Relaxed structures from a DFT study of these cases:
- C on O's site with added F near the interface of amorphous HfO2 on amorphous InGaZnO4
- C on O's site near the interface of amorphous HfO2 on amorphous InGaZnO4

They can include metastable forms and reference structures, such as a clean host or a free molecule. Learned potentials proposed many of the starting structures, and made any amorphous part.

A periodic cell (CGa20Hf40In20O159Zn20, charge +4), relaxed in r2SCAN:
260
Lattice="11 0 0 0 11 0 0 0 26.3517" pbc="T T T"
O 7.858 1.091 0.099
O 5.997 8.47 0.124
In 1.651 9.374 0.302
O 4.386 5.746 0.446
O 5.141 0.166 0.563
O 3.391 8.333 0.689
Ga 0.773 4.385 0.768
O 10.3 5.644 0.905
Zn 5.174 2.104 1.012
In 9.527 2.146 0.957
O 0.148 8 1.199
O 7.157 5.514 1.606
Zn 6.942 7.572 1.589
O 7.614 9.816 1.559
In 9.664 9.544 1.948
In 4.821 9.617 1.882
In 1.87 1.102 1.984
O 0.689 2.872 2.029
O 1.784 5.418 2.035
O 0.719 10.336 1.962
Zn 7.197 0.621 2.106
In 3.579 6.671 2.142
O 3.628 2.256 2.264
Ga 8.94 5.573 2.274
O 6.522 2.468 2.409
O 8.713 7.496 2.397
O 9.206 3.743 2.638
Ga 0.634 6.849 2.576
Zn 6.081 4.295 2.651
O 9.15 0.967 2.785
O 5.303 7.774 2.783
Zn 2.937 3.893 2.934
O 3.224 10.538 2.9
O 2.015 7.869 3.211
O 4.548 5.018 3.511
O 5.879 10.877 3.529
Ga 1.687 9.671 3.649
Zn 4.302 1.053 3.736
Zn 8.122 2.53 3.747
O 10.441 5.995 3.719
In 0.074 3.901 3.825
O 10.261 9.301 4.02
O 1.226 0.644 4.168
O 7.673 5.877 4.496
In 10.184 0.407 4.649
O 1.984 4.031 4.627
In 5.749 6.929 4.628
In 9.048 7.62 4.601
Ga 6.809 10.265 4.973
O 7.136 8.493 5.121
O 10.198 2.655 5.22
O 6.968 3.043 5.18
O 3.711 6.783 5.224
O 3.798 1.854 5.448
O 8.269 0.334 5.493
O 2.145 9.484 5.521
In 3.631 4.717 5.66
Ga 7.328 4.684 5.862
In 2.07 0.705 6.107
Zn 5.534 2.104 6.096
Ga 3.069 8.077 6.29
O 5.676 5.399 6.361
O 6.022 0.074 6.487
O 9.803 7.662 6.631
O 0.007 10.77 6.566
Zn 0.426 8.845 6.749
Ga 10.6 3.143 6.94
O 4.748 8.544 7.021
Ga 7.811 0.932 7.192
O 8.509 4.753 7.281
O 0.134 4.842 7.409
O 1.794 7.521 7.497
O 1.042 2.042 7.622
Ga 9.768 6.111 7.594
Zn 5.692 6.926 7.611
Ga 4.867 10.251 7.63
O 3.201 4.377 7.722
O 9.261 2.111 7.807
O 6.557 2.252 7.789
O 3.162 10.937 7.801
Zn 1.749 5.703 8.12
In 10.614 0.526 8.458
O 7.438 6.936 8.521
O 8.432 10.736 8.588
Zn 2.228 2.763 8.918
In 7.883 3.492 8.923
O 0.725 9.674 8.931
In 8.133 8.737 8.96
O 4.684 6.468 9.199
Ga 4.291 4.621 9.312
O 10.385 6.745 9.326
Ga 2.475 10.167 9.339
O 5.588 10.765 9.264
Zn 5.579 1.678 9.412
O 4.033 2.762 9.693
O 3.724 8.921 9.919
O 6.196 4.458 9.995
O 2.529 5.497 10.075
Ga 0.151 8.33 10.062
O 9.366 3.971 10.258
O 10.313 1.043 10.459
O 7.269 2.02 10.479
Ga 3.294 7.181 10.491
O 2.298 0.399 10.629
In 6.456 6.529 10.561
O 9.497 9.057 10.553
Ga 9.785 5.68 10.748
O 6.788 8.678 10.678
Ga 5.249 9.606 10.655
In 8.406 0.291 10.825
O 1.557 2.996 10.828
O 1.594 7.977 11.13
O 8.338 6.429 11.543
Zn 0.731 0.166 11.665
In 3.303 1.958 11.707
In 10.571 2.939 11.66
Zn 6.5 3.399 11.714
Ga 1.96 4.664 11.723
O 0.116 5.091 11.845
O 4.684 6.886 11.782
C 5.206 0.852 12.173
O 3.717 4.095 12.217
O 5.193 10.552 12.272
In 8.953 8.436 12.55
O 0.129 9.642 12.65
O 6.159 1.462 12.732
O 8.256 10.636 12.773
O 10.866 1.415 13.039
Ga 4.108 5.707 13.076
O 2.229 6.325 13.102
Ga 1.22 8.13 13.062
O 6.341 4.502 13.217
O 10.596 7.23 13.312
O 2.693 0.823 13.545
O 1.303 3.72 13.544
Zn 7.936 5.677 13.56
O 7.619 7.571 13.818
O 9.421 4.421 13.879
Zn 10.238 10.715 13.934
Hf 0.268 5.479 14.079
Zn 6.087 8.438 14.23
O 4.244 8.411 14.299
Hf 7.266 0.677 14.493
Hf 1.312 1.969 14.514
Zn 3.36 10.19 14.468
O 1.793 8.725 14.84
O 4.414 5.642 14.892
O 5.579 1.992 15.058
Hf 5.697 4.066 15.218
O 6.341 10.165 15.255
O 8.905 10.709 15.297
O 0.572 0.185 15.583
O 8.182 2.174 15.586
Hf 3.204 7.262 15.648
O 10.73 2.614 15.677
O 1.656 5.837 15.68
O 7.265 5.073 15.832
O 10.146 5.838 15.796
O 2.579 2.494 16.015
Hf 9.206 4.049 15.993
O 4.028 10.619 16.285
Hf 9.765 1.055 16.514
Hf 4.382 1.537 16.643
Hf 0.91 9.587 16.848
O 4.971 3.651 17.019
O 7.193 7.937 17.055
O 10.462 8.117 17.099
O 4.466 7.886 17.171
Hf 5.8 9.463 17.163
Hf 0.441 6.295 17.331
O 2.006 7.835 17.288
O 10.985 4.186 17.481
Hf 1.853 3.366 17.718
O 10.255 10.524 17.823
O 8.563 4.533 17.878
Hf 7.171 5.952 17.863
O 5.735 1.222 18.065
Hf 8.849 8.74 18.2
O 9.271 1.907 18.279
O 7.469 10.224 18.348
O 2.075 10.315 18.283
O 3.389 2.214 18.48
O 2.102 5.222 18.495
O 0.907 2.076 18.875
O 5.92 5.106 19.028
Hf 3.256 8.493 18.974
O 4.944 9.741 18.984
Hf 5.237 3.2 19.134
O 8.231 7.075 19.184
Hf 9.99 3.707 19.266
O 10.624 6.019 19.287
Hf 9.72 0.434 19.709
O 1.376 7.949 19.747
Hf 2.485 0.794 19.801
Hf 6.197 0.223 19.909
O 9.816 9.174 19.969
O 6.8 2.473 20.196
O 3.714 6.936 20.201
Hf 1.484 5.947 20.34
O 8.655 4.655 20.443
O 4.505 1.234 20.508
O 0.513 0.194 20.682
O 2.906 9.879 20.676
O 8.072 0.101 20.841
O 9.724 2.205 20.776
O 4.264 3.885 20.778
O 0.489 4.125 20.751
Hf 9.264 6.524 20.921
Hf 0.631 9.165 21.187
O 2.263 2.038 21.448
O 5.929 9.928 21.605
Hf 7.509 3.585 21.738
Hf 4.44 5.733 21.748
O 0.068 7.055 21.775
O 7.965 7.8 21.837
Hf 0.381 2.373 21.917
O 6.421 5.295 22.093
O 2.36 5.836 22.154
Hf 4.103 2.382 22.36
Hf 4.052 9.405 22.398
Hf 7.887 9.742 22.402
O 10.047 9.568 22.625
O 2.006 8.703 22.68
O 8.837 5.517 22.809
O 3.952 0.321 22.949
O 6.13 2.485 22.917
O 4.885 7.476 22.939
O 8.701 2.87 23.248
O 4.068 4.309 23.253
O 0.554 0.871 23.507
Hf 7.204 6.73 23.488
Hf 1.435 6.971 23.526
O 0.384 3.462 23.59
O 8.454 0.102 24.035
O 7.159 8.75 24.092
O 3.22 2.191 24.388
Hf 9.629 4.419 24.372
Hf 10.356 10.458 24.434
O 6.067 0.356 24.641
Hf 7.296 2.012 24.584
O 10.996 6.045 24.632
O 3.914 9.36 24.569
O 5.798 5.935 24.789
O 2.891 6.402 24.774
Hf 4.083 0.343 24.997
O 0.546 8.661 24.963
Hf 1.147 2.096 25.059
Hf 3.903 4.381 25.233
O 8.429 6.388 25.192
Hf 4.523 7.498 25.316
O 8.139 3.658 25.57
O 5.492 3.147 25.77
Hf 7.245 10.048 25.799
Hf 10.08 7.297 25.91
O 9.231 9.261 25.924
O 10.762 0.799 25.991
O 10.655 3.349 25.97
O 2.172 3.753 26.074
O 2.339 0.442 26.211
Zn 6.795 4.933 26.151

A periodic cell (CGa20Hf40In20O159Zn20, charge +4), relaxed in r2SCAN:
260
Lattice="11 0 0 0 11 0 0 0 26.3517" pbc="T T T"
O 7.871 1.122 0.101
O 5.999 8.483 0.12
In 1.663 9.372 0.279
O 4.389 5.757 0.448
O 5.165 0.168 0.539
Ga 0.776 4.387 0.727
O 3.396 8.336 0.684
In 9.568 2.136 0.947
O 10.305 5.645 0.893
Zn 5.166 2.102 0.989
O 0.149 8.002 1.168
O 7.624 9.826 1.55
O 7.172 5.52 1.558
Zn 6.943 7.57 1.566
In 1.863 1.093 1.943
In 9.667 9.535 1.915
In 4.819 9.619 1.856
O 0.709 10.339 1.934
O 0.666 2.861 1.995
O 1.784 5.42 1.99
Zn 7.193 0.642 2.064
O 3.612 2.236 2.23
In 3.576 6.679 2.15
Ga 8.941 5.568 2.253
O 6.473 2.473 2.443
O 8.715 7.494 2.374
Zn 6.048 4.323 2.533
Ga 0.62 6.832 2.534
O 9.185 3.739 2.639
O 9.132 0.983 2.789
Zn 2.893 3.882 2.842
O 5.314 7.776 2.772
O 3.213 10.532 2.878
O 1.984 7.869 3.181
O 4.519 4.961 3.445
O 5.869 10.888 3.488
Ga 1.663 9.672 3.616
Zn 4.279 1.055 3.714
Zn 8.072 2.535 3.727
O 10.435 5.982 3.694
In 0.045 3.874 3.812
O 10.258 9.303 3.994
O 1.209 0.633 4.159
O 7.653 5.879 4.453
In 10.163 0.398 4.635
O 1.962 3.999 4.558
In 5.752 6.986 4.645
In 9.05 7.612 4.559
Ga 6.822 10.277 4.909
O 3.68 6.764 5.059
O 7.153 8.514 5.095
O 10.221 2.612 5.233
O 7.014 2.997 5.269
O 3.788 1.844 5.449
O 8.252 0.327 5.503
In 3.647 4.694 5.52
O 2.134 9.471 5.48
Ga 7.299 4.7 5.813
In 2.036 0.689 6.097
Zn 5.541 2.068 6.064
Ga 3.007 7.999 6.167
O 5.655 5.426 6.309
O 5.965 0.047 6.42
O 9.797 7.612 6.569
O 10.966 10.729 6.565
Zn 0.387 8.816 6.709
Ga 10.618 3.045 6.959
O 4.699 8.378 6.971
Ga 7.765 0.849 7.215
O 8.421 4.809 7.275
O 0.038 4.771 7.419
O 1.748 7.484 7.401
O 3.181 4.514 7.541
Ga 4.811 10.111 7.473
Ga 9.734 6.104 7.564
O 1.001 1.939 7.671
Zn 5.621 6.797 7.712
O 3.133 10.839 7.745
O 9.204 2.091 7.819
O 6.551 2.164 7.906
Zn 1.661 5.658 7.952
In 10.464 0.387 8.473
O 7.343 6.904 8.629
O 8.357 10.669 8.594
In 7.918 3.53 8.858
O 0.665 9.575 8.939
In 8.034 8.71 9.13
O 5.531 10.613 9.099
Zn 5.245 1.554 9.154
Ga 3.949 4.535 9.222
Zn 1.952 2.193 9.28
O 10.309 6.711 9.312
Ga 2.421 10.062 9.277
O 4.685 6.244 9.378
O 3.856 2.737 9.64
O 3.651 8.805 9.887
O 2.364 5.436 10.035
Ga 0.085 8.281 10.12
O 6.394 4.19 10.16
O 2.302 0.462 10.428
O 10.213 0.975 10.442
O 9.292 3.867 10.4
Ga 3.207 7.095 10.533
Ga 5.229 9.49 10.509
Ga 9.745 5.62 10.717
In 6.442 6.296 10.664
O 9.456 8.987 10.662
O 6.675 8.496 10.807
O 6.221 1.206 11.052
O 1.406 2.767 11.058
In 8.439 0.39 11.199
O 1.541 7.871 11.152
Zn 0.743 0.441 11.628
Ga 1.735 4.477 11.62
O 8.342 6.37 11.608
C 5.186 0.831 11.716
In 3.341 2.018 11.844
Zn 6.798 3.402 11.91
O 0.076 5.217 11.905
O 4.611 6.98 11.931
O 5.034 10.604 12.049
O 3.532 4.164 12.14
In 10.021 3.106 12.318
O 8.073 2.106 12.561
In 8.844 8.381 12.631
O 0.305 9.799 12.592
O 8.032 10.381 12.899
O 6.184 4.764 13.102
Ga 3.988 5.643 13.091
Ga 1.214 8.245 13.067
O 10.86 1.424 13.154
O 2.264 6.586 13.407
O 10.575 7.391 13.422
O 2.659 0.846 13.477
Zn 5.715 8.02 13.479
O 1.247 3.823 13.604
Zn 7.918 5.705 13.693
O 7.438 7.554 13.849
O 9.462 4.47 13.911
Zn 10.432 10.642 14.029
Hf 0.328 5.622 14.147
Hf 7.465 0.896 14.441
Zn 3.277 10.289 14.492
Hf 1.381 2.035 14.554
O 5.692 2.219 14.618
O 4.512 8.676 14.711
O 1.848 8.82 14.849
O 4.388 5.697 14.883
Hf 5.739 4.186 15.154
O 8.99 10.805 15.277
O 0.668 0.244 15.61
O 8.313 2.285 15.636
Hf 3.122 7.257 15.622
O 6.236 10.931 15.644
O 10.88 2.683 15.784
O 7.349 5.158 15.766
O 1.669 5.775 15.784
O 10.167 5.917 15.815
O 2.784 2.53 15.898
Hf 9.289 4.106 16.119
O 3.766 10.703 16.323
Hf 4.713 1.474 16.438
Hf 9.872 1.098 16.565
Hf 5.581 9.308 16.763
O 5.132 3.57 16.901
Hf 1.002 9.648 16.89
O 7.221 8.13 17.037
O 10.507 8.186 17.128
O 4.429 7.677 17.164
O 2.023 7.852 17.286
Hf 0.452 6.354 17.409
O 10.989 4.265 17.525
Hf 1.915 3.375 17.603
Hf 7.167 6.059 17.831
O 10.383 10.583 17.845
O 8.553 4.628 17.904
O 5.83 1.316 18.057
Hf 8.875 8.835 18.194
O 9.345 2.01 18.268
O 3.462 2.252 18.38
O 2.123 10.284 18.359
O 2.123 5.205 18.511
O 7.897 10.536 18.582
O 5.134 9.703 18.695
O 1.009 2.094 18.774
O 5.91 5.134 18.905
Hf 3.339 8.48 18.989
Hf 5.275 3.189 19.066
O 8.227 7.142 19.151
Hf 10.028 3.771 19.307
O 10.643 6.054 19.322
Hf 9.611 0.458 19.699
Hf 2.558 0.848 19.709
Hf 6.262 0.209 19.834
O 1.444 7.943 19.753
O 9.842 9.125 19.997
O 6.852 2.508 20.152
O 3.793 6.949 20.213
O 4.565 1.257 20.435
Hf 1.517 5.936 20.355
O 8.68 4.718 20.462
O 0.508 0.213 20.643
O 3.093 9.891 20.604
O 9.747 2.237 20.75
O 4.335 3.892 20.76
O 0.532 4.112 20.753
Hf 9.271 6.601 20.918
O 8.06 0.216 20.997
Hf 0.623 9.196 21.145
O 2.308 2.025 21.401
O 5.948 9.88 21.501
Hf 7.528 3.582 21.702
Hf 4.476 5.723 21.754
O 0.091 7.067 21.777
O 7.949 7.828 21.837
Hf 0.418 2.31 21.879
O 6.453 5.302 22.085
O 2.394 5.864 22.157
Hf 4.143 2.381 22.319
Hf 4.099 9.403 22.357
Hf 7.881 9.767 22.413
O 2.03 8.744 22.622
O 10.046 9.569 22.62
O 8.867 5.575 22.819
O 4.024 0.322 22.91
O 6.16 2.497 22.903
O 4.921 7.478 22.942
O 8.736 2.865 23.198
O 4.083 4.298 23.243
O 0.586 0.849 23.486
Hf 7.207 6.747 23.481
Hf 1.451 7.021 23.507
O 0.414 3.43 23.552
O 8.476 0.117 24.055
O 7.148 8.773 24.096
Hf 9.673 4.404 24.306
O 3.229 2.173 24.352
Hf 10.377 10.455 24.421
Hf 7.336 2.012 24.548
O 6.092 0.366 24.623
O 0.017 6.048 24.607
O 3.917 9.364 24.556
O 5.793 5.932 24.776
O 2.898 6.421 24.764
O 0.565 8.664 24.934
Hf 4.104 0.341 24.963
Hf 1.176 2.096 25.027
Hf 3.926 4.396 25.224
O 8.412 6.429 25.204
Hf 4.529 7.509 25.305
O 8.164 3.674 25.5
O 5.501 3.163 25.77
Hf 7.256 10.06 25.793
O 10.67 3.354 25.935
Hf 10.086 7.29 25.881
O 9.25 9.268 25.915
O 10.787 0.805 25.975
O 2.196 3.744 26.061
Zn 6.846 4.95 26.094
O 2.359 0.432 26.188

A periodic cell (CGa20Hf40In20O159Zn20, charge +4), relaxed in r2SCAN:
260
Lattice="11 0 0 0 11 0 0 0 26.3517" pbc="T T T"
O 7.817 1.068 0.078
O 6.006 8.44 0.092
In 1.685 9.365 0.238
O 5.192 0.108 0.434
O 4.377 5.707 0.432
Ga 0.841 4.409 0.687
O 3.399 8.313 0.656
In 9.495 2.186 0.837
O 10.329 5.617 0.843
Zn 5.19 2.023 0.937
O 0.188 7.984 1.158
Zn 6.969 7.542 1.531
O 7.175 5.484 1.607
O 7.614 9.781 1.553
In 1.882 1.109 1.845
In 4.87 9.593 1.791
In 9.691 9.546 1.882
O 0.745 10.334 1.895
O 0.782 2.917 1.974
O 1.807 5.465 1.967
Zn 7.236 0.6 2.07
In 3.597 6.671 2.114
O 3.65 2.254 2.17
Ga 8.98 5.536 2.196
O 8.738 7.454 2.325
O 6.507 2.42 2.39
Zn 6.05 4.244 2.534
O 9.208 3.7 2.58
Ga 0.657 6.865 2.558
O 9.202 0.952 2.675
O 5.333 7.752 2.725
O 3.268 10.593 2.704
Zn 2.872 3.872 2.797
O 2.012 7.9 3.222
O 4.535 4.944 3.417
O 5.862 10.86 3.448
O 10.452 5.958 3.645
Ga 1.826 9.733 3.556
Zn 4.311 1.074 3.654
Zn 8.125 2.477 3.696
In 0.053 3.861 3.749
O 10.216 9.267 3.972
O 1.268 0.623 4.103
In 10.223 0.357 4.544
O 1.951 4.028 4.536
O 7.676 5.807 4.51
In 9.032 7.558 4.505
In 5.787 6.889 4.555
Ga 6.832 10.218 4.837
O 3.737 6.775 5.027
O 7.132 8.457 5.042
O 10.237 2.574 5.151
O 7.016 2.936 5.199
O 8.252 0.352 5.308
O 2.59 9.659 5.332
O 3.834 1.867 5.411
In 3.659 4.69 5.46
Ga 7.266 4.6 5.839
In 2.134 0.661 6.058
Zn 5.57 2.021 6.085
Ga 3.091 8.071 6.073
O 5.612 5.341 6.27
O 6.009 10.981 6.391
O 9.771 7.494 6.483
O 0.111 10.649 6.463
Zn 0.238 8.752 6.619
Ga 10.672 3.035 6.859
Ga 7.824 0.788 7.061
O 1.684 7.575 7.138
O 4.701 8.341 7.084
O 2.909 4.653 7.415
O 8.18 4.764 7.431
O 10.746 4.774 7.424
Zn 1.334 5.76 7.429
Ga 4.821 10.103 7.435
O 1.046 1.923 7.569
Zn 5.719 6.761 7.625
O 9.309 1.984 7.697
Ga 9.318 6.228 7.693
O 6.651 2.113 7.83
O 3.205 10.83 7.829
O 8.529 10.453 8.149
In 10.506 0.28 8.37
O 7.551 7.037 8.506
In 8.184 3.286 8.891
O 0.737 9.576 9
Ga 3.675 4.685 9.061
O 5.761 10.275 9.108
Zn 1.869 2.234 9.213
O 4.965 5.945 9.242
O 10.3 6.735 9.312
In 7.689 8.974 9.279
Zn 5.502 2.148 9.418
Ga 2.521 10.019 9.35
O 3.767 2.886 9.525
C 6.054 0.299 9.871
O 2.295 5.474 10.094
Ga 10.915 8.357 10.098
O 3.607 8.702 10.067
O 6.593 3.729 10.239
O 10.351 0.917 10.346
O 2.43 0.492 10.427
In 6.67 6.087 10.385
O 9.46 3.791 10.461
O 7.054 0.117 10.6
Ga 9.889 5.575 10.697
Ga 2.823 7.114 10.684
O 9.307 9.057 10.715
O 6.539 8.181 10.835
O 1.422 2.788 11.009
O 1.258 7.895 11.252
Ga 4.93 8.692 11.476
In 8.956 0.225 11.597
Zn 0.874 0.539 11.616
In 3.413 2.016 11.592
O 8.383 6.186 11.559
Ga 1.788 4.448 11.718
O 4.276 6.92 11.874
Zn 7 3.26 12.048
O 0.139 5.276 11.969
O 3.618 4.081 12.098
In 10.083 3.196 12.458
In 8.73 8.232 12.632
O 0.265 9.938 12.601
O 8.153 1.961 12.754
O 4.819 9.844 12.828
Ga 4.516 5.434 12.927
O 6.2 4.614 13.114
Ga 1.054 8.338 13.145
O 10.964 1.487 13.17
O 8.209 10.273 13.203
O 2.929 1.048 13.333
O 10.45 7.451 13.545
O 1.291 3.874 13.559
O 2.035 6.722 13.594
O 7.145 7.506 13.64
Zn 7.825 5.739 13.751
O 9.442 4.545 13.959
Zn 6.163 9.049 14.073
Hf 0.304 5.64 14.231
Zn 10.591 10.713 14.171
Zn 3.526 10.282 14.273
Hf 1.594 2.097 14.499
Hf 7.685 0.882 14.694
O 4.289 5.554 14.744
O 1.964 8.976 14.769
O 5.864 2.194 15.076
O 4.682 8.319 15.277
Hf 5.673 4.203 15.375
Hf 3.051 7.15 15.386
O 6.567 10.442 15.455
O 9.304 10.995 15.504
O 0.944 0.365 15.619
O 7.323 5.198 15.641
O 8.613 2.376 15.769
O 3.003 2.767 15.796
O 0.269 2.901 15.832
O 1.665 5.569 15.92
O 10.193 6.005 15.911
O 4.003 10.766 16.113
Hf 9.132 4.304 16.231
Hf 4.556 1.542 16.607
Hf 10.262 1.333 16.766
Hf 1.116 9.661 16.83
Hf 5.663 9.174 16.892
O 7.338 8.074 17.014
O 2.235 7.845 17.149
O 10.647 8.226 17.163
O 5.294 4.103 17.258
Hf 1.778 3.475 17.415
Hf 0.515 6.401 17.501
O 10.799 4.296 17.669
O 4.891 7.427 17.816
O 10.467 10.601 17.88
O 8.213 4.694 17.959
O 5.84 1.434 18.068
Hf 6.7 6.203 18.147
Hf 8.911 8.785 18.182
O 2.281 10.273 18.243
O 0.978 1.879 18.298
O 3.412 2.374 18.289
O 9.27 1.995 18.372
O 2.03 5.201 18.586
O 7.875 10.441 18.614
O 5.059 9.876 18.711
Hf 3.441 8.492 19.056
Hf 5.18 3.261 19.21
O 8.02 7.22 19.245
O 10.495 6.122 19.332
Hf 9.735 3.819 19.358
Hf 2.487 0.85 19.646
O 5.721 5.333 19.623
Hf 9.553 0.426 19.703
O 1.551 7.805 19.698
Hf 6.233 0.252 19.844
O 9.881 8.972 19.997
O 6.792 2.544 20.195
O 4.487 1.307 20.362
Hf 1.301 5.791 20.42
O 8.534 4.821 20.548
O 0.454 0.222 20.561
O 2.884 9.97 20.597
O 0.376 4.019 20.678
O 4.179 7.622 20.679
O 9.616 2.232 20.808
O 4.097 3.869 20.798
O 8.023 0.213 20.997
Hf 9.192 6.716 20.951
Hf 0.698 9.167 21.078
O 2.201 2.031 21.311
O 5.92 9.941 21.508
Hf 4.6 5.748 21.606
Hf 7.479 3.566 21.779
O 0.092 7.035 21.769
Hf 0.326 2.24 21.884
O 7.851 7.862 21.879
O 2.481 5.956 22.008
Hf 4.051 2.365 22.315
O 6.449 5.246 22.254
Hf 4.096 9.252 22.267
Hf 7.831 9.803 22.45
O 2.009 8.716 22.604
O 10.044 9.589 22.57
O 3.947 0.258 22.824
O 6.085 2.45 22.88
O 8.897 5.647 22.869
O 5.023 7.424 23.096
O 4.092 4.325 23.203
O 8.642 2.913 23.297
O 0.577 0.833 23.451
O 0.362 3.424 23.504
Hf 1.481 6.991 23.482
Hf 7.201 6.746 23.552
O 8.487 0.114 24.057
O 7.218 8.762 24.145
O 3.217 2.155 24.284
Hf 9.662 4.427 24.355
Hf 10.371 10.435 24.392
O 6.091 0.299 24.52
O 3.903 9.298 24.494
Hf 7.232 2.018 24.595
O 0.043 6.041 24.599
O 2.906 6.369 24.726
Hf 4.092 0.27 24.844
O 5.834 5.853 24.849
O 0.577 8.641 24.905
Hf 1.177 2.095 24.994
Hf 3.981 4.368 25.171
O 8.434 6.369 25.27
Hf 4.539 7.454 25.283
O 5.545 3.055 25.684
O 8.235 3.595 25.659
Hf 7.247 10.05 25.791
O 10.772 0.827 25.934
O 10.734 3.365 25.911
Hf 10.118 7.287 25.884
O 9.277 9.266 25.935
O 2.236 3.726 26.01
O 2.355 0.425 26.1
Zn 6.921 4.933 26.138
